PBEsol on HSE06 geometries run on GaN (gallium mononitride), Re_Ga center, charge +3, spin 1/2, about Cs symmetry, nucleus: Ga with 4 N at 1.92 to 2.08 Å, 3.28 Å from the atom with the most spin, mean of 2 alike (remark: the isotropic part lacks core polarization) finished: isotropic ⁶⁹Ga hyperfine coupling a = 57.7 MHz, axial ⁶⁹Ga hyperfine coupling b (A∥ = a + 2b) = 6.49 MHz